First-principles data

Compound & Space group & System & Method & Remark & Result \\
\hline
Ba1 In4 Ir1 & Pmma, #51 & Ge on the In site (GeIn) (next to 2 Ir), 1/16 substitution & PBEsol & - & substitution energy -0.15 eV \\
Nb1 Ta2 W4 & Cm, #8 & Hf on the Ta site (HfTa) (8-fold site), 1/8 substitution & r2SCAN & - & substitution energy 0.74 eV \\
Ag1 H1 S1 & Aem2, #39 & nanosheet, thickness of 4 layers & rVV10 & - & ionization potential 5.41 eV \\
trirutile nickel tantalate & - & Sn on the Ni site (SnNi), 1/4 substitution & r2SCAN & doubtful: the moment doesn't fit the electron count, so bands are partly filled on this k-mesh & net spin moment of the cell 4.37 μB; largest spin moment on one atom 1.544 μB \\